First-principles data

We ran GGA-PBEsol on the (11-20) surface of Mn2BiAs (P-6m2) (5.7 Å film) and found that its density of states within about 0.2 eV of the Fermi level is 0.643 states/eV per atom, its spin polarisation near the Fermi level is -4.76 % and its largest spin moment on one atom is 3.265 μB.
When CsRbCd2Br6 (No. 225) is calculated with rSCAN (remark: doubtful: it includes the strain energy of another functional's geometry), the energy of mixing from CsCdBr3 and RbCdBr3 in the Pm-3m structure is 0.289 meV/atom.
When a freestanding sheet of SnSSe (No. 12) (1 monolayer) is calculated with PBE+D3(BJ), the electron affinity is 5.27 eV.
When the neutral point defect O_i in wurtzite magnesium monosulfide (in-plane strain: +1.6% biaxial, plane: (0001), cell size: 36 atoms, μ_S at the S-rich limit) is calculated with MACE-MPA-0 (machine-learned potential), the defect formation energy is -0.70 eV.